Computed values

formula	space group	theory	result	expt.
tetragonal Y3Sb2Te	No. 139	r²SCAN	density 5.94 g/cm^3; signed distance to the hull of all other phases (positive above) 10 meV/atom; E_coh 4.77 eV per atom; total DOS at the Fermi energy 0.29 per eV per atom	-
Li3Ni2SbO6	C2/m	r²SCAN+U	density 5.27 g/cm^3; signed distance to the hull of all other phases (positive above) -28 meV/atom	-
tetragonal MnGaAl2	No. 139	r²SCAN	density 5.07 g/cm^3; signed distance to the hull of all other phases (positive above) 23 meV/atom; E_coh 3.50 eV per atom; total DOS at the Fermi energy 0.33 per eV per atom	-
orthorhombic ZrPtGa	No. 62	r²SCAN	density 11.20 g/cm^3; signed distance to the hull of all other phases (positive above) 42 meV/atom; E_coh 5.78 eV per atom; total DOS at the Fermi energy 0.52 per eV per atom	-
cubic Y4IrGa12	No. 229	r²SCAN	density 7.33 g/cm^3; signed distance to the hull of all other phases (positive above) 18 meV/atom; E_coh 4.05 eV per atom; total DOS at the Fermi energy 0.27 per eV per atom	-
orthorhombic BaTm2Se4	No. 62	r²SCAN	density 6.66 g/cm^3; signed distance to the hull of all other phases (positive above) -58 meV/atom	-
Ag2HgSiO4	Fmm2	r²SCAN	density 7.34 g/cm^3; signed distance to the hull of all other phases (positive above) 81 meV/atom; E_coh 3.98 eV per atom	-
orthorhombic ZnSnN2	Pna21	r²SCAN	density 6.54 g/cm^3; signed distance to the hull of all other phases (positive above) -71 meV/atom; E_coh 3.67 eV per atom	-
tetragonal PdBe8Sn3Si4As16	No. 82	r²SCAN	density 4.74 g/cm^3; signed distance to the hull of all other phases (positive above) 71 meV/atom; E_coh 3.61 eV per atom; total DOS at the Fermi energy 0.10 per eV per atom	-
monoclinic La2(CN2)3	No. 12	r²SCAN	density 4.00 g/cm^3; signed distance to the hull of all other phases (positive above) -335 meV/atom; E_coh 6.33 eV per atom	-
orthorhombic Sc4Bi3Te	No. 65	PBEsol	density 7.53 g/cm^3; signed distance to the hull of all other phases (positive above) 10 meV/atom; total DOS at the Fermi energy 0.34 per eV per atom	-
OsSi15C16	Cm	r²SCAN	density 3.96 g/cm^3; signed distance to the hull of all other phases (positive above) 142 meV/atom; E_coh 6.40 eV per atom	-
monoclinic PtIn7As8S32	No. 5	r²SCAN+rVV10	density 3.62 g/cm^3; signed distance to the hull of all other phases (positive above) 121 meV/atom; E_coh 3.33 eV per atom	-
orthorhombic Y4PtS2	No. 63	r²SCAN+rVV10	density 6.19 g/cm^3; signed distance to the hull of all other phases (positive above) 16 meV/atom; E_coh 5.97 eV per atom; total DOS at the Fermi energy 0.47 per eV per atom	-
CsCl-type OsAl	-	r²SCAN+rVV10	density 13.48 g/cm^3; signed distance to the hull of all other phases (positive above) 38 meV/atom; E_coh 6.59 eV per atom; total DOS at the Fermi energy 0.61 per eV per atom	density 13.288 g/cm³ (X-ray)
trigonal MnAs2O6	No. 162	r²SCAN	density 5.32 g/cm^3; signed distance to the hull of all other phases (positive above) -15 meV/atom; E_coh 4.42 eV per atom	-
tetragonal TbNi2B2C	No. 139	r²SCAN	density 7.96 g/cm^3; signed distance to the hull of all other phases (positive above) -29 meV/atom; total DOS at the Fermi energy 0.51 per eV per atom	-
Sr2CuAl7	P-4m2	r²SCAN+rVV10	density 3.35 g/cm^3; signed distance to the hull of all other phases (positive above) 45 meV/atom; E_coh 3.67 eV per atom; total DOS at the Fermi energy 0.26 per eV per atom	-
Ti3V3C	Fd-3m	r²SCAN	density 5.33 g/cm^3; signed distance to the hull of all other phases (positive above) 115 meV/atom; E_coh 5.32 eV per atom; total DOS at the Fermi energy 0.98 per eV per atom	-
Pt3B	P6/mmm	r²SCAN	density 14.12 g/cm^3; signed distance to the hull of all other phases (positive above) 178 meV/atom; E_coh 5.87 eV per atom; total DOS at the Fermi energy 0.41 per eV per atom	-
monoclinic Cu2ZnGeTeS3	No. 8	r²SCAN	density 4.96 g/cm^3; signed distance to the hull of all other phases (positive above) 52 meV/atom; E_coh 3.47 eV per atom	-
columbite-type CdNb2O6	-	r²SCAN+rVV10	density 5.90 g/cm^3; signed distance to the hull of all other phases (positive above) -46 meV/atom; E_coh 6.20 eV per atom	density 5.93 g/cm³ (single crystal, 290 K)
ScRuSi	P-62m	r²SCAN	density 6.28 g/cm^3; signed distance to the hull of all other phases (positive above) -89 meV/atom; E_coh 5.97 eV per atom; total DOS at the Fermi energy 0.21 per eV per atom	-
orthorhombic GeO	No. 19	r²SCAN	density 4.77 g/cm^3; signed distance to the hull of all other phases (positive above) 190 meV/atom; E_coh 4.53 eV per atom	-